Computed values

When Ru<sub>3</sub>CoAl<sub>4</sub> (No. 139) (+0.5% biaxial strain in the (110) plane) is calculated with r2SCAN, the perpendicular strain ε<sub>⊥</sub> along the (110) normal is -0.392 %.
We ran r2SCAN on HfPd (P4/nmm) (-1.5% biaxial strain in the (110) plane) and found that its perpendicular strain ε<sub>⊥</sub> along the (110) normal is 1.106 %.
We ran r2SCAN on B11 TiAu (+1.5% biaxial strain in the (110) plane) and found that its perpendicular strain ε<sub>⊥</sub> along the (110) normal is -0.994 %.
When Ir<sub>8</sub>Ni (No. 139) (+1% biaxial strain in the (110) plane) is calculated with r2SCAN, the perpendicular strain ε<sub>⊥</sub> along the (110) normal is -0.885 %.
When CrMnPt<sub>6</sub> (No. 123) (-1% biaxial strain in the (110) plane) is calculated with r2SCAN, the perpendicular strain ε<sub>⊥</sub> along the (110) normal is 1.048 %.
We ran PBEsol on EuAg<sub>2</sub>Si<sub>2</sub> (No. 139) (+1.6% biaxial strain in the (110) plane) and found that its perpendicular strain ε<sub>⊥</sub> along the (110) normal is -1.280 %.
We ran r2SCAN on Mg<sub>3</sub>La<sub>4</sub>Ge (No. 123) (+0.5% biaxial strain in the (110) plane) and found that its perpendicular strain ε<sub>⊥</sub> along the (110) normal is -0.279 %.
We ran HSE06 on chalcopyrite-type ZnSnSb<sub>2</sub> (-1% biaxial strain in the (110) plane) and found that its perpendicular strain ε<sub>⊥</sub> along the (110) normal is 0.607 %.
We ran r2SCAN on Ag<sub>5</sub>Li<sub>3</sub> (No. 123) (-1% biaxial strain in the (110) plane) and found that its perpendicular strain ε<sub>⊥</sub> along the (110) normal is 1.010 %.
We ran r2SCAN on Nb3Ni4 (I4/mmm) (-0.75% biaxial strain in the (110) plane) and found that its perpendicular strain ε<sub>⊥</sub> along the (110) normal is 0.665 %.
We ran PBEsol on RaCr2Bi2 (I4/mmm) (+1% biaxial strain in the (110) plane) and found that its perpendicular strain ε<sub>⊥</sub> along the (110) normal is -0.982 %.
We ran r2SCAN on YMn2Co2 (I4/mmm) (-0.5% biaxial strain in the (110) plane) (remark: doubtful) and found that its perpendicular strain ε<sub>⊥</sub> along the (110) normal is 0.375 %.
We ran r2SCAN on Sr<sub>2</sub>Zn<sub>4</sub>Ga<sub>3</sub>Sn (No. 115) (+1.2% biaxial strain in the (110) plane) and found that its perpendicular strain ε<sub>⊥</sub> along the (110) normal is -0.959 %.
We ran PBEsol on Mn3CoGa4 (P4/mmm) (+1% biaxial strain in the (110) plane) and found that its perpendicular strain ε<sub>⊥</sub> along the (110) normal is -0.990 %.
When Sr<sub>4</sub>Hf<sub>3</sub>O<sub>10</sub> (No. 139) (+0.5% biaxial strain in the (110) plane) is calculated with r2SCAN, the perpendicular strain ε<sub>⊥</sub> along the (110) normal is -0.355 %.
We ran r2SCAN on La<sub>2</sub>CuAu<sub>3</sub>Sn<sub>4</sub> (No. 115) (+1.6% biaxial strain in the (110) plane) and found that its perpendicular strain ε<sub>⊥</sub> along the (110) normal is -1.547 %.
We ran HSE06 on stannite-type Cu<sub>2</sub>CdSiTe<sub>4</sub> (-2.4% biaxial strain in the (110) plane) and found that its perpendicular strain ε<sub>⊥</sub> along the (110) normal is 1.944 %.
When V<sub>3</sub>Ru<sub>2</sub> (No. 123) (-2% biaxial strain in the (110) plane) is calculated with r2SCAN, the perpendicular strain ε<sub>⊥</sub> along the (110) normal is 1.962 %.
When InGa<sub>6</sub>P<sub>7</sub> (No. 119) (+1% biaxial strain in the (110) plane) is calculated with HSE06, the perpendicular strain ε<sub>⊥</sub> along the (110) normal is -0.885 %.
We ran r2SCAN on HfTiCu (No. 129) (+1.5% biaxial strain in the (110) plane) and found that its perpendicular strain ε<sub>⊥</sub> along the (110) normal is -1.446 %.
We ran r2SCAN on Pb<sub>4</sub>SnS<sub>3</sub>Se<sub>2</sub> (No. 139) (+1.2% biaxial strain in the (110) plane) and found that its perpendicular strain ε<sub>⊥</sub> along the (110) normal is -0.264 %.
We ran r2SCAN on W3Pd2 (I4/mmm) (+2% biaxial strain in the (110) plane) and found that its perpendicular strain ε<sub>⊥</sub> along the (110) normal is -3.307 %.
We ran PBEsol on Co<sub>2</sub>Pt<sub>4</sub>AuCu (No. 99) (+1.5% biaxial strain in the (110) plane) and found that its perpendicular strain ε<sub>⊥</sub> along the (110) normal is -1.836 %.
When Ag<sub>7</sub>Cu (No. 123) (-1% biaxial strain in the (110) plane) is calculated with r2SCAN, the perpendicular strain ε<sub>⊥</sub> along the (110) normal is 1.296 %.